Computed values

Task: estimate the revTPSS result for Cd substituting for Ca in CaRhGe3 (I4mm) (1 in 5).
Answer: density of electronic states g(E) within roughly 0.4 eV on either side of the Fermi level 0.370 states/eV per atom

Q: What does LDA give for Ta<sub>Cu</sub> in L12 Cu<sub>3</sub>Pt (site fraction 1/24)?
A: The density of electronic states g(E) within roughly 0.4 eV on either side of the Fermi level is 0.332 states/eV per atom.

Task: estimate the r2SCAN+SOC result for V<sub>La</sub><sup>0</sup> in La<sub>2</sub>PtPd<sub>5</sub> intermetallic (Pbam) (32-atom simulation cell).
Answer: density of electronic states g(E) within roughly 0.4 eV on either side of the Fermi level 0.537 states/eV per atom

Task: estimate the r²SCAN result for Hf<sub>5</sub>Al<sub>11</sub> intermetallic (P4mm).
Answer: density of electronic states g(E) within roughly 0.4 eV on either side of the Fermi level 0.350 states/eV per atom

Task: estimate the optB88-vdW result for Re substituting for Hf in Hf2S (P63/mmc) (1 in 16).
Answer: density of electronic states g(E) within roughly 0.4 eV on either side of the Fermi level 0.372 states/eV per atom

Q: What does PBEsol+SOC give for HfTaV intermetallic (P3m1)?
A: The density of electronic states g(E) within roughly 0.4 eV on either side of the Fermi level is 1.409 states/eV per atom, the max. atomic spin moment m<sub>s</sub> is 0.384 μ_B and the magnitude of the largest atomic orbital magnetic moment is 0.052 μ_B.

Q: What does HSE give for HfZrMoSi2 (Cmmm)?
A: The density of electronic states g(E) within roughly 0.4 eV on either side of the Fermi level is 0.270 states/eV per atom, the maximum zone-centre vibrational frequency of the computational cell is 464.3 cm^-1 and the enthalpy of mixing ΔH<sub>mix</sub> from the P4/mbm end members Hf<sub>2</sub>MoSi<sub>2</sub> and Zr<sub>2</sub>MoSi<sub>2</sub> is -0.565 meV atom⁻¹.

Q: What does HSE12s give for Pd<sub>Cu</sub><sup>0</sup> in Pd<sub>5</sub>Au<sub>2</sub>Cu intermetallic (Pbam) (32-atom simulation cell)?
A: The density of electronic states g(E) within roughly 0.4 eV on either side of the Fermi level is 0.586 states/eV per atom.